- sublimation Ga2(C8H15N2)2(Et)4(s) → Ga2(C8H15N2)2(Et)4(g) (C8H15N2 has SMILES CCC(C)N=C1CCC[N-]1), hypothetical molecular crystal built by substitution into the Al analogue's structure, P21/c, 2 f.u. per primitive cell: rev-vdW-DF2 (remark: this method missed its lab check on differences between like compounds) zero-point contribution to ΔH_sub -2.2 kJ/mol
- solid C3H9B (SMILES CB(C)C), C2/c phase, molecular solid, 4 formula units in each primitive cell: rev-vdW-DF2 (remark: this method missed its lab check on differences between like compounds; the volume may be wrong, to judge by measurements) zero-point contribution to ΔH_sub -2.8 kJ/mol
- solid Ga(Me)3, molecular crystal, space group C2/c, 8 formula units per primitive cell: rev-vdW-DF2 (remark: this method missed its lab check on differences between like compounds) zero-point contribution to ΔH_sub -5.2 kJ/mol
- solid-phase AsCl₃, molecular crystal, P212121, Z = 4 (primitive cell): rev-vdW-DF2 (remark: this method missed its lab check on differences between like compounds) zero-point contribution to ΔH_sub -1.8 kJ/mol